C on Si's site near the interface of SiO2 on the polar faces of 4H-SiC, 5.2 Å into the amorphous SiO2 from interface 2, the C face, (000-1), of 4H-SiC against SiO2, at a site bonded to 4 O
functional: hybrid DFT (HSE06)
remark: one site in one model; one charge is only metastable; this method missed its lab check; includes rebonding
vertical level above valence band of 4H-SiC (charge +1 to 0): 1.72 eV
relaxation energy after the vertical transition (charge +1 to 0): 2.00 eV
mass-weighted displacement ΔQ between the charge states (+1/0): 8.3 amu^½ Å